- wurtzite AlN with Zn on 8.33% of the cation sites and Ti on 8.33% of the cation sites, (0001) film at -2% biaxial strain, one quasi-random Al40Zn4Ti4N48 cell, single domain: r2SCAN+rVV10 clamped-ion piezoelectric constant e33 -0.67 C/m², internal-strain part of the piezoelectric constant e33 1.96 C/m², clamped-ion elastic constant C33 487 GPa
- a-Si3N4 surface bearing 4.3 NH2 groups and 4.3 NH groups per nm², reaction Mo(CO)6 → MoC6O6(NH2)* (in which the surface's Si-N bond parts, with what it took from the surface in brackets) at a full inhibitor layer of hexafluoroacetylacetone (enol) (bound by Hhfac + NH2* → C5HO2F6* + NH3; 1.7 per nm²), 1.16 nm² cell: r2SCAN+rVV10 (remark: not checked against measurements; its edge-sharing tetrahedra may be unusually reactive; one patch of a glass that a learned potential made; the slab has a lower form) transition-state energy (relative to the separated reactants) 1.21 eV, activation barrier (from the adsorbed state) 1.74 eV, shift of the transition-state energy by the inhibitor (inhibited less uninhibited surface, each at its best site) 0.21 eV, reaction energy (from the separated reactants to the adsorbed products) -0.12 eV
- hydroxylated m-HfO2(-111) with terminal and bridging OH coverages of 2.3 and 2.3 nm⁻², surface Hf atom (bonded to 6 O, and to O of the adsorbate; 1.6 Å below the adsorbate-free surface's top heavy atom; one of 2 alike) beside intact adsorbed Si(OEt)4, coverage 0.76 per nm²: r2SCAN on r2SCAN+rVV10 geometries Bader charge of Hf (ground state) 2.66 e, Bader charge of Hf (with the core hole, counting its charge) 2.81 e, range of the initial-state Hf 4f7/2 shifts over the like atoms (highest less lowest) 0.13 eV
- amorphous phase of In-Ga-Zn-O with 1:3:2 cation stoichiometry, O atom (bonded to 2 Ga and 1 Zn; 3.17 Å from the defect) at an O vacancy holding one H (charge +1; as H on metal; the missing O was bonded to 1 In, 1 Ga and 1 Zn; nearest metals Zn at 1.7 Å, Ga at 2.0 Å, In at 2.6 Å, Ga at 3.1 Å and Ga at 3.2 Å): DFT-r2SCAN (remark: such values missed their lab check; a learned potential made the glass) quadrupole coupling C_Q of ¹⁷O 4.71 MHz, field-gradient asymmetry η 0.64
- nickel disilicide in Fm-3m, isolated 0.38 nm thick (110) slab, 2 atomic layers, 300 K, current along [1-10]: DFT-r2SCAN (remark: not checked against measurements) ballistic conductance per width 2.13 G₀/nm, ballistic conductance per cross-sectional area 0.434 ×10¹⁵ S/m², ratio to the bulk's ballistic conductance per area 0.787, ratio to the bulk's conductivity (at the same constant relaxation time) 0.596
- amorphous Al2O3 surface with an OH density of 7.2 nm⁻², hexanethiol adsorbed, 1.11 nm² cell: optB88-vdW//r2SCAN+rVV10 (remark: not checked against measurements; crowded by its periodic images; one patch of a glass that a learned potential made; the slab has a lower form) molecular adsorption energy (negative if bound) -1.34 eV
- iridium in place of an tungsten atom in amorphous WN, mean over sites: DFT-r2SCAN (remark: not checked against measurements; a learned potential made the glass) substitution energy (against bulk Ir and bulk W) 1.59 eV
- bare Cu(111), reaction Hf(NEtMe)4 → Hf(NEtMe)3* + NEtMe* (Hf(NEtMe)4 = tetrakis(ethylmethylamido)hafnium) at a full inhibitor layer of butanethiol (bound by BuSH → C4H9S* + ½ H2; 6.1 per nm²), less one molecule per cell,, 1.48 nm² cell, gas at 10 Pa: transition-state theory on optB88-vdW//r2SCAN+rVV10 (remark: not checked against measurements; a surface atom is drawn up, over an unknown barrier; from a constrained structure, not a true saddle; with estimated vibrations) log10 of the rate constant of the reaction from the adsorbed state in s⁻¹ (250 °C) -21.5
- single gas-phase pair of neutral Na and V atoms, lowest electronic state found, head-on collision, by centre-of-mass energy: scalar-relativistic PBE0 (remark: not checked against measurements) distance of closest approach (at 1000 eV) 0.411 Å, distance of closest approach (at 3000 eV) 0.2576 Å
- polar orthorhombic (Pca21) Hf0.5Zr0.5O2 with N on 3.12% of the anion sites and compensating vacancies on 1.56% of the O sites, (001) film at 0% biaxial strain, one quasi-random Hf16Zr16O61N2 cell, single domain, axis 1 the long one and 3 along the polarization as counted from fluorite: DFT-r2SCAN (remark: not checked against measurements) piezoelectric constant d33,f of a clamped film (along its normal) -2.54 pm/V
- alpha-quartz silica in P3221, nearest-neighbor H_{i}–Mg_{Si} pair, net spin 1 μB at charge -2 and 0 μB at charge -3: DD-r2SCAN (remark: one charge is never the lowest (negative U); the pair isn't bound at some charges; an unsure charge correction) mass-weighted displacement ΔQ between the charge states (-2/-3) 7.39 amu^½ Å, largest displacement of an atom between the charge states (-2/-3) 1.43 Å
- clean Ru(0001) vs. SiOCH modelled as methylated a-SiO2 with 2.8 Si-CH3/nm² and 1.4 OH/nm², initial uptake of tricarbonyl(trimethylenemethane)ruthenium after the inhibitor benzenethiol (100 Pa; a layer with a one-molecule gap in each cell wherever it stays), precursor at 10 Pa: transition-state theory on r2SCAN+rVV10 (no better than guessing on published processes) (remark: this method missed its lab check on sticking probabilities; first steps on ideal surfaces, not a film's selectivity; one patch of a glass that a learned potential made; the slab may have a lower form; this approach missed its lab check on selectivity; uptake on Ru(0001) may be too high; uptake on SiOCH may be too low) log10 of the uptake rate on Ru(0001) over that on SiOCH (150 °C) 11.0
- Ge(OH)3-OGe(OH)3 + 2 HF reaction (aqueous, Ge-O cleavage, GeO2 cluster model), 3 further explicit waters, etchant at 1 mol/L, its parts already together, an alternative to the lowest path found, associative path: ωB97M-V/SMD//B3LYP-D4 (remark: this method missed its lab check) Gibbs energy barrier at 25 °C (largest rise from the reactants or any minimum reached first) 43.3 kJ/mol
- dissociation step C2_ads → 2 C_ads on Ru(10-15): optB88-vdW//rev-vdW-DF2 (remark: not checked against measurements) reaction energy (each species adsorbed separately) 0.25 eV
- SiHCl3 adsorbed on the (131) surface of C54-phase TiSi2 with mixed Si/Ti termination (lattice parameters a < b < c): rev-vdW-DF2 (remark: this method missed its lab check) adsorption energy (negative if bound) -0.97 eV, formation energy (against HCl(g), SiH4(g) and H2(g)) -3.39 eV
- gaseous SiCl(SH), name: chloro(sulfanyl)silicon: PBE0-D3(BJ)//ωB97X-D3(BJ) (remark: not checked against measurements) vertical ionization energy 9.32 eV, adiabatic ionization energy 8.94 eV, vertical electron affinity 0.75 eV, adiabatic electron affinity 1.07 eV, anion vertical detachment energy 1.62 eV
- a free-standing (110) film of 4 cation layers cut from rutile (P42/mnm) TiO2, in-plane lattice relaxed, with areas as cut, bare: r2SCAN+rVV10 (remark: not checked against measurements; the k-mesh can miss a band edge) ionisation energy (mean of both faces) 7.75 eV, electron affinity (mean of both faces) 5.25 eV, calculated band gap (counting any surface states) 2.50 eV
- Li2AgAl in F-43m, averaged over orientations, single crystal with fully diffuse surfaces: RPBE + a Boltzmann size-effect model (remark: not checked against measurements; its bulk resistivity comes from a calculation that missed its lab check) thin-film resistivity at 295 K (5 nm thick) 15.9 μΩ cm, thin-film resistivity at 295 K (10 nm thick) 11.8 μΩ cm, thin-film resistivity at 295 K (20 nm thick) 9.54 μΩ cm, thin-film resistivity at 295 K (50 nm thick) 8.19 μΩ cm
- a Si dangling bond (backed by three O) near the interface of SiO2 on Si(001) under 1.5% biaxial tension, 3.6 Å into the amorphous SiO2 from interface 2, Fermi level at the VBM of Si, against H2 molecules: DFT-HSE06 (remark: one site in one model; not checked against measurements) formation energy from the H-passivated site (charge +1) 1.97 eV, formation energy from the H-passivated site (charge 0) 1.96 eV, formation energy from the H-passivated site (charge -1) 3.70 eV
- hydrogenated amorphous carbon (a-C:H, 36 at.% H, C96H54 cell), one Kr atom, at one cell's bottleneck, centred 1.64 Å from the nearest atom of the undisturbed glass, closest contact Kr to H 2.14 Å: r2SCAN on r2SCAN+rVV10 geometries (remark: not checked against measurements; the glass is a bond-switching model) barrier to permeation (highest point of the easiest path through the glass, relative to the free gas) 2.70 eV, barrier to diffusion (highest point of the easiest path through the glass, relative to the lowest site) 2.79 eV
- F/Si(100)-(2×1) with F-Si-Si-F dimers, etch step (*Si)SnF3 + HF(g) → *SiH + SnF4(g) (HF breaking the last Sn-Si back bond; once the site has reacted with 2 F2; Sn in place of the reacting Si atom), 1.18 nm² cell: rev-vdW-DF2//r2SCAN+rVV10 (remark: not checked against measurements) adsorption energy before reaction (negative if bound) -0.37 eV
- sulfur at a Σ5 coincidence-site-lattice symmetric tilt boundary in fcc Ir, (210) plane and [001] tilt axis, 1.21 solute atoms per nm²: DFT-r2SCAN (remark: this method missed its lab check) segregation energy from its most stable site in bulk Ir (negative if bound) (most stable site) -2.00 eV
- a-InGaZnO4, O atom (bonded to 2 Ga and 1 Zn at 1.82 to 1.92 Å), defect-free, quenched sample 8: r2SCAN with semicore states (remark: such values missed their lab check; a learned potential made the glass) quadrupole coupling C_Q of ¹⁷O 4.87 MHz
- ordered Hf0.5Zr0.5O2 in Pc, nearest-neighbor O_{i}–O_{i} pair, polar orthorhombic phase, Hf and Zr in alternate (001) planes, charge +1, spin 1/2, about C1 symmetry, nucleus: O with 1 O at 1.32 Å, 1 Zr at 2.18 Å and 1 Hf at 2.19 Å, part of the defect and with the most spin: r2SCAN on HSE06 geometries (remark: this charge is never the stable one; in a test radical the isotropic part was over 25% off the all-electron value) isotropic ¹⁷O hyperfine coupling a -64.2 MHz, axial ¹⁷O hyperfine coupling b (A∥ = a + 2b) -83.2 MHz
- single gas-phase pair of neutral H and Co atoms, lowest electronic state found, the interaction energy over the bare nuclei's repulsion: scalar-relativistic r2SCAN (remark: not checked against measurements; r2SCAN's free Co atom has a configuration that isn't the lowest in CCSD(T)) screening function (0.35 Å apart) 0.155, screening function (0.4 Å apart) 0.121, screening function (0.45 Å apart) 0.0957, screening function (0.5 Å apart) 0.0762, screening function (0.6 Å apart) 0.0490, screening function (0.7 Å apart) 0.0315
- amorphous In-Ga-Zn oxide (In:Ga:Zn = 3:2:1), H atom (of a hydroxyl; nearest O at 0.972 and 2.04 Å; its O has Ga at 1.88 Å (which has 5 O), In at 2.42 Å (5 O)) at interstitial H (charge -1; as a hydroxyl; nearest metals Ga at 2.4 Å, In at 2.8 Å, In at 2.9 Å, In at 3.1 Å and Ga at 3.1 Å): LAK on r2SCAN geometries (remark: such values missed their lab check, which had only other elements; a learned potential made the glass; metals trap two of the electrons, and in HSE06 such forms are almost never as stable as charge +1; includes a lasting rearrangement of the glass) quadrupole coupling C_Q of ²H 0.276 MHz, field-gradient asymmetry η 0.03
- atomic H adsorbed on Mo(110) precovered with 2.3 PhEt per nm², 1.75 nm² cell, PhEt: ethylbenzene: rev-vdW-DF2 (remark: this method missed its lab check on clean surfaces) formation energy (against H2(g)) -0.68 eV
- an isolated pair of neutral Ru and Pt atoms, lowest electronic state found, head-on collision, by centre-of-mass energy: scalar-relativistic ωB97M-V (remark: not checked against measurements) distance of closest approach (at 300 eV) 0.963 Å, distance of closest approach (at 1000 eV) 0.734 Å, distance of closest approach (at 3000 eV) 0.538 Å
- Nb in Im-3m, Co on Nb's site at the top of the slip by 1/2[1-11] on (110): DFT-r2SCAN Bader charge of Co (on the site nearest the fault plane) -0.98 e, distance from Co to its nearest atom (on the site nearest the fault plane) 2.629 Å, Bader charge of Co (far from the fault) -0.90 e, distance from Co to its nearest atom (far from the fault) 2.785 Å, relaxation volume (far from the fault) -7.1 Å³
- junction of amorphous HfO2 and amorphous SiO2 between TiN(001) slabs with its oxygen content raised by 1.7 atoms per square nanometer, mean line of the regular N atoms inside the electrode in a stack: r2SCAN ΔSCF (remark: one small model of the interface) core-level N 1s binding energy (from the Fermi level, calibrated to one measured line) 397.18 eV
- single gas-phase pair of neutral He and Ta atoms, lowest electronic state found, positive if the Ta end is positive: scalar-relativistic r2SCAN dipole moment (0.8 Å apart) 1.50 D, dipole moment (0.9 Å apart) 1.28 D, dipole moment (1 Å apart) 0.92 D, dipole moment (1.1 Å apart) 0.52 D, dipole moment (1.2 Å apart) 0.13 D, dipole moment (1.3 Å apart) -0.24 D
- monoclinic (P21/c) ZrO2 with Ga on 12.5% of the cation sites and Ta on 12.5% of the cation sites, stress-free, one quasi-random Zr24Ga4Ta4O64 cell: r2SCAN+rVV10 effective coordination number of Ga 5.3, mean bond length of Ga 1.991 Å, effective coordination number of Zr 6.5, mean bond length of Zr 2.130 Å, effective coordination number of Ta 6.4, mean bond length of Ta 2.030 Å